First-principles data

| Compound | Space group | System | Theory | Remark | Result |
|---|---|---|---|---|---|
| Mg$_2$RhAu(110) slab | P4/mmm, #123 | 13.7 Å film | MS-B86bl | - | electronic density of states near the Fermi level (within about 0.2 eV) 0.343 states/eV per atom |
| Ti3Ni4Ge2Si2 | C2/m | neutral H interstitial, 33-atom cell, from the pure elements | DFT-HSE06 | doubtful: it includes the strain energy of another functional's geometry | E$_{form}$ 0.83 eV |
| ordered YAgZr$_{0.5}$Ti$_{0.5}$S$_4$ | C2/m, #12 | - | WC | doubtful: it includes the strain energy of another functional's geometry | mixing energy relative to YAgZrS$_4$ and YAgTiS$_4$ in the Imma structure 3.515 meV atom⁻¹ |
| ordered Mg$_{0.5}$Cd$_{0.5}$S$_{0.25}$Te$_{0.75}$ | Pm, #6 | - | DFT-HSE06 | - | calculated largest gap near E$_F$ 1.800 eV; calculated energy of the lowest unoccupied state relative to the highest occupied state 1.800 eV |
| GdFeO3-type LaTiO$_3$ | - | Pt$_{Ti}$ defect, 1 in 8 | DFT-r2SCAN | - | electronic density of states near the Fermi level (within about 0.4 eV) 0.415 states/eV per atom |
| Sc$_5$Ag$_4$Al(110) slab | P4/mmm, #123 | 7.2 Å film | DFT (LDA) | - | electronic density of states near the Fermi level (within about 0.2 eV) 1.185 states/eV per atom |
| Co$_3$Se$_4$O$_{10}$Cl$_2$ | C2/m, #12 | V$_{O}$ (q = 0) defect (site 2 of 3), 38-atom cell | DFT-r2SCAN | - | net magnetic moment of the simulation cell (spin only) 18 μ_B; highest spin magnetic moment among all atomic sites 2.636 μ_B |
| CeZn$_5$ | P6/mmm, #191 | H$_{i}$ (q = 0) defect, 36-atom cell | DFT-PBEsol | - | maximum host-atom displacement Δr$_{max}$ 0.132 angstrom |
| SrAgCu$_2$Sb$_2$ | P-3m1, #164 | - | WC | - | electronic density of states near the Fermi level (within about 0.2 eV) 0.450 states/eV per atom |
| NbW2ReSe8 (niobium tungsten rhenium selenide) | Imm2 | neutral antisite W on the Se sublattice (site 1 of 4), 24-atom host supercell, chemical potentials taken from the elemental phases | vdW-DF-cx | doubtful: it includes the strain energy of another functional's geometry | E$_{form}$ 5.66 eV |
| Na$_4$RuH$_6$ | R-3c, #167 | Fe$_{Ru}$ defect, 1 in 4 | DFT-HSE06 | - | energy of substitution 1.79 eV |
| Ru$_3$CoNi$_2$(010) slab | Cm, #8 | 5.2 Å film | PBEsol+DMFT | - | largest long-lived d-shell local moment in the paramagnetic state 1.035 μ_B; largest equal-time local magnetic moment of any d shell 1.717 μ_B; quasiparticle mass enhancement 1.804 |
| TaGe$_2$ | P3$_1$12, #151 | V$_{Ta}$ (q = 0) defect, 27-atom cell, Ge-rich | AM05 | doubtful: it includes the strain energy of another functional's geometry | E$_{form}$ 1.53 eV |
| Ti$_2$TaB$_6$ | P-31m, #162 | V$_{Ta}$ (q = 0) defect, 54-atom cell, from the pure elements | DFT-HSE06 | doubtful: it includes the strain energy of another functional's geometry | E$_{form}$ 3.16 eV |
| scheelite HfGeO$_4$ | - | Re$_{Hf}$ defect, 1 in 10 | DD-RSH-CAM | - | calculated largest gap near E$_F$ 4.295 eV; calculated energy of the lowest unoccupied state relative to the highest occupied state 4.295 eV; net magnetic moment of the simulation cell (spin only) 1 μ_B; highest spin magnetic moment among all atomic sites 0.668 μ_B |
| La$_2$GaTe(001) slab | Cmcm, #63 | 8.7 Å film | r2SCAN+SOC | - | electronic density of states near the Fermi level (within about 0.2 eV) 0.779 states/eV per atom |